DFT results

Calculations on an O atom (bonded to 3 In; 2.94 Å from the defect) at an O vacancy (charge +2; the missing O was bonded to 1 In, 1 Ga and 1 Zn; nearest metals Zn at 2.0 Å, In at 2.3 Å, Ga at 2.5 Å, Zn at 3.1 Å and In at 3.3 Å) in amorphous InGaZnO4 generated with a cooling rate of 270 K/ps with LAK on r2SCAN geometries (remark: such values missed their lab check; a learned potential made the glass) yield an electric quadrupole coupling constant C_Q of the O-17 nucleus of 4.78 MHz.